First-principles data

Compound, Space group, Functional, Result
Ac₂SbN(001) surface, P4/nmm, r2SCAN+rVV10, E_surf 0.46 J/m2
Sc₃TiC₂, R-3m, r2SCAN meta-GGA, volumetric mass density 3.48 g cm⁻³; energy relative to the most stable decomposition products 55 meV atom⁻¹; cohesive energy (E_coh) 5.92 eV atom⁻¹; DOS at EF 0.46 per eV per atom